r2SCAN+rVV10 run on amorphous GeSe, reaction Ge-Ge + H2S → Ge-SH + H-Ge of one molecule with one Ge-Ge bond, at one 2.5 Å bond picked for a low product and as typical, with the attacked Ge bonded to 3 Se and 1 Ge, and the leaving Ge to 4 Ge at angles of 82°, 107° and 112° to the bond, in the product (remark: a learned potential made the glass) finished: distance between the attacked and leaving Ge atoms = 3.81 angstrom, distance of the molecule's sulfur atom from the attacked germanium atom = 2.19 angstrom, distance of the transferred hydrogen atom from the molecule's sulfur atom = 4.55 angstrom, distance of the transferred hydrogen atom from the leaving germanium atom = 1.56 angstrom